Calculated properties

When an antimony atom occupying a germanium lattice site in CaGeO$_{3}$ in P$\bar{1}$ (on the 2i (0.15, 0.91, 0.22) site) is calculated with r2SCAN with HSE06 band edges (remark: further charges may be stable), the transition level above valence band (+1/-1) is 3.58 eV and the transition level below conduction band (+1/-1) is 1.65 eV. We ran DFT-HSE06 on antisite sodium on the gallium sublattice in Na$_{2}$Ga$_{2}$GeO$_{6}$ in C2/m (remark: further charges may be stable) and found that its transition level above valence band (-1/-2) is 1.62 eV and its transition level below conduction band (-1/-2) is 3.53 eV. When the silicon vacancy in MgGa$_{2}$SiAs$_{4}$ in I$\bar{4}$2m is calculated with DFT-HSE06, the transition level above valence band (+2/0) is 0.69 eV, the transition level below conduction band (+2/0) is 0.86 eV, the transition level above valence band (0/-1) is 1.24 eV, the transition level below conduction band (0/-1) is 0.32 eV, the transition level above valence band (-1/-2) is 1.33 eV and the transition level below conduction band (-1/-2) is 0.22 eV. When a fluorine atom occupying an oxygen lattice site in RbBaScSi$_{3}$O$_{9}$ in P2$_{1}$/c (crystallographic site 4e, x/a = 0.1, y/b = 0.71, z/c = 0.0) is calculated with DFT-HSE06, the transition level above valence band (+1/-1) is 5.16 eV and the transition level below conduction band (+1/-1) is 1.34 eV. We ran r2SCAN+rVV10 with HSE06 band edges on the selenium vacancy in WMoTe$_{2}$Se$_{2}$ in P$\bar{6}$m2 (remark: further charges may be stable) and found that its transition level above valence band (0/-1) is 0.85 eV and its transition level below conduction band (0/-1) is 0.21 eV. We ran r2SCAN with HSE06 band edges on a carbon atom occupying an antimony lattice site in Sr$_{3}$SbBO$_{3}$ in P6$_{3}$/mmc and found that its transition level above valence band (+2/+1) is 0.19 eV, its transition level below conduction band (+2/+1) is 2.73 eV, its transition level above valence band (+1/0) is 0.96 eV, its transition level below conduction band (+1/0) is 1.96 eV, its transition level above valence band (0/-1) is 1.65 eV and its transition level below conduction band (0/-1) is 1.28 eV. When an aluminum atom occupying a magnesium lattice site in MgSc$_{2}$S$_{4}$ thiospinel is calculated with r2SCAN with HSE06 band edges, the transition level above valence band (+1/0) is 2.59 eV and the transition level below conduction band (+1/0) is 0.04 eV. When C on Si's site in alpha-quartz SiO2 in P3221 is calculated with r2SCAN with HSE06 band edges, the transition level above valence band (+1/0) is 2.02 eV, the transition level below conduction band (+1/0) is 5.76 eV, the transition level above valence band (0/-2) is 7.24 eV and the transition level below conduction band (0/-2) is 0.54 eV. When a magnesium atom occupying an yttrium lattice site in Y$_{3}$GaS$_{6}$ in Cmc2$_{1}$ (8b site (0.18, 0.4, 0.09)) is calculated with r2SCAN with HSE06 band edges, the transition level above valence band (+1/-1) is 1.04 eV and the transition level below conduction band (+1/-1) is 2.06 eV. When the carbon vacancy paired with a boron atom occupying a carbon lattice site in 4H-SiC in P6$_{3}$mc is calculated with DFT-HSE06, the transition level above valence band (+1/0) is 1.94 eV, the transition level below conduction band (+1/0) is 1.20 eV, the transition level above valence band (0/-1) is 1.98 eV and the transition level below conduction band (0/-1) is 1.16 eV. When the oxygen vacancy in Ba$_{3}$P$_{6}$O$_{6}$N$_{8}$ in P$\bar{3}$ is calculated with DD-RSH-CAM, the transition level above valence band (+2/+1) is 1.42 eV, the transition level below conduction band (+2/+1) is 6.02 eV, the transition level above valence band (+1/0) is 1.94 eV and the transition level below conduction band (+1/0) is 5.49 eV. In the lab, Si (Fd-3m) shows a defect level below the conduction band of 31 meV (for Li, donor, interstitial) and a defect level below the conduction band of 0.034 eV (for Li, donor, interstitial). When interstitial Li in diamond cubic Si in Fd-3m is calculated with DFT-HSE06, the transition level above valence band (+1/0) is 1.12 eV and the transition level below conduction band (+1/0) is 0.03 eV.